Calculated properties

N12 predicts that a (0 1 0)-oriented Ba1 Co2 Ga5 surface (space group Immm, no. 71) (17.2-Å-thick slab) has a DOS within ~0.2 eV of EF of 0.524 states/eV per atom.